crystal  functional  remark  result
single Ti atom on unsupported 1H-phase WS2 monolayer with a pore left by removing one W and its full shell of six S  RPBE on r2SCAN+rVV10 geometries  not checked against measurements; the empty opening is metastable; leaving the opening costs more; this method shows no barrier at that structure  through-sheet diffusion barrier from the deepest site -0.03 eV
one O atom on free-standing monolayer h-BN with a four-atom hole (one N and its three neighbours)  HSE06-D3(BJ) on r2SCAN+rVV10 geometries  r2SCAN+rVV10 missed the one such barrier measured; bonds of the sheet break open; only between two bound sites, not for getting free; leaving the opening costs more; partly strain, at r2SCAN+rVV10's lattice constant; this method shows no barrier at that structure  permeation barrier from the most stable adsorption site -0.23 eV
one Sc atom on free-standing monolayer 1H-MoSe2 with two neighbouring empty Se columns  rev-vdW-DF2 on r2SCAN+rVV10 geometries  not checked against measurements; assumes that the spin changes freely; leaving the opening costs more  through-sheet diffusion barrier from the deepest site 1.41 eV
single Fe atom on unsupported 1H-phase MoSe2 monolayer with a pore left by removing one Mo and its full shell of six Se  RPBE on r2SCAN+rVV10 geometries  not checked against measurements; the empty opening is metastable; assumes that the spin changes freely; leaving the opening costs more; a lower state that displaces an atom of the sheet isn't counted  through-sheet diffusion barrier from the deepest site 0.52 eV
one Au adatom on free-standing graphene with a H-saturated four-atom hole (one C and its three neighbours removed), one H per each of 6 edge atoms  HSE06+rVV10 on r2SCAN+rVV10 geometries  not checked against measurements; the highest hop lies on one face, not in the crossing  through-sheet diffusion barrier from the deepest site 1.41 eV
Nb adatom on a free-standing 1H-MoTe2 monolayer containing a single top-layer Te vacancy  RPBE on r2SCAN+rVV10 geometries  not checked against measurements; the top is a crossing of two electronic states; assumes that the spin changes freely; leaving the opening costs more  through-sheet diffusion barrier from the deepest site 3.96 eV
Co single atom on pristine 1T-phase TiS2 monolayer, free-standing  HSE06+rVV10 on r2SCAN+rVV10 geometries  not checked against measurements  through-sheet diffusion barrier from the deepest site 2.05 eV
one Au atom on free-standing monolayer 1H-MoTe2 with two Te vacancies, one in each face and as close as they can be  r2SCAN+rVV10  not checked against measurements; leaving the opening costs more; at its deepest site the atom has taken the place of one Mo, which it pushed off  through-sheet diffusion barrier from the deepest site 0.68 eV
single Ti adatom on free-standing pristine monolayer 1H-MoS2 under 4% biaxial tensile strain  rev-vdW-DF2 on r2SCAN+rVV10 geometries  not checked against measurements; may not be converged; assumes that the spin changes freely  through-sheet diffusion barrier from the deepest site 1.07 eV